Benchmark for hexagonal RbMnCl3

Formation energy. In the lab it is -224.7 kcal/mol, or -1.949 eV/atom (formation enthalpy, hexagonal, hexagonal BaTiO3 type, 298 K, solution calorimetry). Calculations give -1.923 eV/atom with r2SCAN+U, -1.933 eV/atom with r2SCAN+U+rVV10 and -1.983 eV/atom with r2SCAN+rVV10.